formula  system  functional  remark  infrared intensity per cell for polarization perpendicular to the surface [km/mol]
Si(110) slab with H atoms on the remaining surface sites  band of the torsion of SiH bonded to Ge (mixed with the bend of H bonded to two Si; one mode per cell) at the reacting site after the step SiH2Cl* → SiH* + HCl(g) (at two bonded surface atoms (Ge-SiH2Cl and Ge-H)), 1.3 nm² supercell  DFT-PBEsol  not checked against measurements; the product may have lower forms  1.4